First-principles data

When rhombohedral Sn₂AgPd₃Sb₆ in R-3, #148 is calculated with r2SCAN, the energy of formation is -0.19 eV per atom.
We ran PBEsol on tetragonal GaCuNi₂ in P4/mmm, #123 and found that its energy of formation is -0.31 eV per atom.
When rhombohedral Ga₇P₂As₂Sb₃ in R3m, #160 is calculated with MACE-MPA-0 (machine-learned potential), the energy of formation is -0.24 eV per atom.
When tetragonal Cu₄PdCa₅ in P4/mmm, #123 is calculated with PET-OMAD-S (machine-learned potential), the energy of formation is -0.13 eV per atom.
When Ti3MoCo4 in R-3m is calculated with r2SCAN, the energy of formation is -0.30 eV per atom.
When NbMo in Pm-3m is calculated with PET-OMat-S (machine-learned potential), the energy of formation is -0.09 eV per atom.
When triclinic C₃H₃P₇S₃ in P-1, #2 is calculated with HSE06+D3(BJ), the energy of formation is 0.17 eV per atom.
When trigonal ordered Ba₀.₅Sr₀.₅HgP in P-3m1, #164 is calculated with PBEsol, the energy of formation is -0.61 eV per atom.
We ran r2SCAN on orthorhombic copper manganese tin sulfide in Aem2, #39 and found that its energy of formation is -0.54 eV per atom.
When tetragonal Nb₄C₅ in I4/m, #87 is calculated with MACE-MPA-0 (machine-learned potential), the energy of formation is -0.07 eV per atom.
When Sc3CrHf3N8 in R-3m is calculated with MACE-MPA-0 (machine-learned potential), the energy of formation is -1.62 eV per atom.
We ran r2SCAN+rVV10 on rhombohedral Sn₂TiS₃Se₃ in R3, #146 and found that its energy of formation is -0.75 eV per atom.
We ran PET-OMAD-S (machine-learned potential) on orthorhombic Bi₃SnGaZn in Imm2, #44 and found that its energy of formation is 0.10 eV per atom.
When cubic Y₄NO₃ in Pm-3m, #221 is calculated with r2SCAN, the energy of formation is -2.81 eV per atom.
We ran HSE06 on tetragonal Pd₅Hf₃ in P4/mmm, #123 (remark: doubtful: it includes the strain energy of another functional's geometry) and found that its energy of formation is -0.95 eV per atom.
We ran PET-OMat-S (machine-learned potential) on orthorhombic SnBa in Cmcm, #63 and found that its energy of formation is -0.71 eV per atom.
We ran SevenNet-l3i5 (machine-learned potential) on orthorhombic InAl₃As₃Bi in Amm2, #38 and found that its energy of formation is -0.25 eV per atom.
When monoclinic AlMn₅Pt₆ in C2/m, #12 is calculated with r2SCAN (remark: not the ground state), the energy of formation is -0.60 eV per atom.
We ran BEEF-vdW on monoclinic Pt₂MoSe₄Te₂ in Cm, #8 (remark: doubtful: it includes the strain energy of another functional's geometry) and found that its energy of formation is -0.24 eV per atom.
We ran BEEF-vdW on rhombohedral NbZrRuN₂ in R3m, #160 (remark: doubtful: it includes the strain energy of another functional's geometry) and found that its energy of formation is -0.69 eV per atom.
When monoclinic Ni₃Te₄ in C2/m, #12 is calculated with PBEsol, the energy of formation is -0.26 eV per atom.
We ran r2SCAN on orthorhombic Al₈Co₂Ni₂W₃Ru in Fmmm, #69 and found that its energy of formation is -0.29 eV per atom.
We ran OFR2 on hexagonal ordered Hf₀.₅Ti₀.₅As₀.₅Sb₀.₅ in P6₃mc, #186 and found that its energy of formation is -0.70 eV per atom.
We ran r2SCAN on Ti3Ag3Au in Cmmm (remark: doubtful: it includes the strain energy of another functional's geometry) and found that its energy of formation is -0.13 eV per atom.
When tetragonal PtCaBa in P4/nmm, #129 is calculated with HSE06 (remark: doubtful: it includes the strain energy of another functional's geometry), the energy of formation is -0.68 eV per atom.
We ran HSE06 on tetragonal ordered Mg₀.₅Cd₀.₂₅Zn₀.₂₅Te in I-42m, #121 and found that its energy of formation is -0.81 eV per atom.
We ran OFR2 on monoclinic VZr₅C₆ in C2/m, #12 (remark: doubtful: it includes the strain energy of another functional's geometry) and found that its energy of formation is -0.91 eV per atom.
We ran r2SCAN-L on rhombohedral Ge₆SnSSe₆ in R3m, #160 (remark: doubtful: it includes the strain energy of another functional's geometry) and found that its energy of formation is -0.19 eV per atom.
When rhombohedral Sc₂Mg₃O₆ in R3m, #160 is calculated with r2SCAN+rVV10, the energy of formation is -3.30 eV per atom.
When tetragonal Sn₂In in I4/mmm, #139 is calculated with vdW-DF3-opt1, the energy of formation is 0.01 eV per atom.
We ran WC on Ba2HfFeO6 in Fm-3m (remark: doubtful: it includes the strain energy of another functional's geometry) and found that its energy of formation is -2.66 eV per atom.
We ran HSE06 on orthorhombic La₂SbTe in Cmme, #67 and found that its energy of formation is -1.71 eV per atom.